{"compound": "IrRh4", "system": "(110) film, about 8 Å thick ({210} on the underlying cubic axes), with Co for the outermost Rh", "method": "mBEEF", "vacuum work function [eV]": 4.60}
{"compound": "(100)-oriented monoclinic Au5Zn2Ga2 surface", "space_group": "C2/m, no. 12", "system": "slab thickness = 13.8 Å", "method": "HSEsol", "vacuum work function [eV]": 4.53}
{"compound": "MnCo4Ni4", "space_group": "I4/mmm", "system": "(100) surface, 14.8 Å film", "method": "HSE12", "remark": "doubtful", "vacuum work function [eV]": 3.91}
{"compound": "(100)-oriented tetragonal Ti2Pt2Pd surface", "space_group": "P4/mbm, no. 127", "system": "slab thickness = 10.9 Å", "method": "DFT-PBEsol", "vacuum work function [eV]": 4.37}
{"compound": "(001)-oriented orthorhombic ZrNiGe surface", "space_group": "Pnma, no. 62", "system": "slab thickness = 14.6 Å", "method": "r²SCAN+rVV10", "vacuum work function [eV]": 3.54}
{"compound": "LaPd2Ga", "space_group": "R-3m", "system": "(10-10) surface, 7.6 Å film", "method": "HISS", "vacuum work function [eV]": 3.18}
{"compound": "(100)-oriented tetragonal Sc5As4S surface", "space_group": "I4/m, no. 87", "system": "slab thickness = 8.5 Å", "method": "DFT-r2SCAN", "vacuum work function [eV]": 3.84}
{"compound": "(101)-oriented tetragonal LuPb2 surface", "space_group": "I4/mmm, no. 139", "system": "slab thickness = 10.9 Å", "method": "DFT-HSE06", "vacuum work function [eV]": 3.73}
{"compound": "(11-20)-oriented trigonal BaLaAl2Ge2 surface", "space_group": "P-3m1, no. 164", "system": "slab thickness = 6.4 Å", "method": "DFT-r2SCAN", "vacuum work function [eV]": 3.56}
{"compound": "(11-20)-oriented trigonal BaIrPdO6 surface", "space_group": "P312, no. 149", "system": "slab thickness = 7.8 Å", "method": "DFT-PBEsol", "remark": "doubtful", "vacuum work function [eV]": 5.83}
{"compound": "CsPtF6", "system": "(11-20)-oriented film, thickness t ≈ 8 Å (ordered-cell indices)", "method": "DFT (LDA)", "vacuum work function [eV]": 7.94}
{"compound": "(001)-oriented monoclinic AuAg2Sn4 surface", "space_group": "C2/m, no. 12", "system": "slab thickness = 16.6 Å", "method": "MS-PBEl", "vacuum work function [eV]": 4.04}
{"compound": "(100)-oriented orthorhombic Co2Cu5 surface", "space_group": "Immm, no. 71", "system": "slab thickness = 6.1 Å", "method": "MS0", "vacuum work function [eV]": 4.33}
{"compound": "(110)-oriented L21 TaNi2Al surface", "system": "slab thickness = 12.6 Å", "method": "DFT-HSE06", "vacuum work function [eV]": 4.48}
{"compound": "MgScGa", "space_group": "P63/mmc", "system": "(10-10) surface, 4.1 Å film", "method": "HSE12s", "vacuum work function [eV]": 3.44}
{"compound": "La5RuTe4", "space_group": "I4/m", "system": "(001) surface, 9.6 Å film", "method": "vdW-DF3-opt2", "vacuum work function [eV]": 3.52}
{"compound": "(100)-oriented tetragonal CaNi2Ga2 surface", "space_group": "P4/nmm, no. 129", "system": "slab thickness = 4.1 Å", "method": "WC", "vacuum work function [eV]": 2.56}
{"compound": "(110)-oriented cubic Sr2AgBi surface", "space_group": "Fm-3m, no. 225", "system": "slab thickness = 8.4 Å", "method": "DFT-PBEsol", "vacuum work function [eV]": 3.01}
{"compound": "Zr8Au", "space_group": "I4/mmm", "system": "(100) surface, 9.6 Å film", "method": "DFT (LDA)", "vacuum work function [eV]": 2.93}
{"compound": "(010)-oriented monoclinic NiCu2Al2 surface", "space_group": "Cm, no. 8", "system": "slab thickness = 3.5 Å", "method": "optB86b-vdW", "vacuum work function [eV]": 4.38}
{"compound": "Ti4Co5Cu", "space_group": "P4/mmm", "system": "(101) surface, 8.7 Å film", "method": "r²SCAN+rVV10", "remark": "doubtful", "vacuum work function [eV]": 3.81}
{"compound": "NiAuSn2", "space_group": "Pmmn", "system": "(001) surface, 9.0 Å film", "method": "r²SCAN+rVV10", "vacuum work function [eV]": 4.67}
{"compound": "(010)-oriented monoclinic PdNiGe2 surface", "space_group": "P2_1/m, no. 11", "system": "slab thickness = 3.5 Å", "method": "HISS", "vacuum work function [eV]": 5.23}
{"compound": "Au3SbBi2", "system": "(100)-oriented film, film thickness ca. 14 Å, Miller–Bravais indices {11-20} in the underlying hexagonal lattice", "method": "optB88-vdW", "vacuum work function [eV]": 4.41}
{"compound": "(001)-oriented orthorhombic Ti6CrGa5 surface", "space_group": "Immm, no. 71", "system": "slab thickness = 18.0 Å", "method": "DFT-PBEsol", "vacuum work function [eV]": 4.36}
{"compound": "SrAu3", "space_group": "R-3m", "system": "(11-20) surface, 9.3 Å film", "method": "r²SCAN+SOC", "remark": "doubtful", "vacuum work function [eV]": 4.24}
{"compound": "(010)-oriented monoclinic Fe5Ga surface", "space_group": "C2/m, no. 12", "system": "slab thickness = 8.0 Å", "method": "DFT-HSE06", "vacuum work function [eV]": 4.58}
{"compound": "CoPdSi", "space_group": "P4/nmm", "system": "(100) surface, 7.0 Å film", "method": "DFT-PBEsol", "vacuum work function [eV]": 4.84}
{"compound": "Mg3RhAg2", "system": "(101)-oriented film, thickness t ≈ 9 Å (ordered-cell indices)", "method": "DFT-PBEsol", "vacuum work function [eV]": 3.81}
{"compound": "MgLaIrGe2", "space_group": "I-4m2", "system": "(100) surface, 8.3 Å film", "method": "DFT-r2SCAN", "vacuum work function [eV]": 3.35}
{"compound": "(010)-oriented monoclinic MoIr5 surface", "space_group": "C2/m, no. 12", "system": "slab thickness = 7.7 Å", "method": "r²SCAN+SOC", "vacuum work function [eV]": 5.22}
{"compound": "Fe2Ge", "system": "(10-10)-oriented film, thickness of about 11 Å, with substitution of the outermost Fe by Pt", "method": "DFT-HSE06", "remark": "doubtful", "vacuum work function [eV]": 4.88}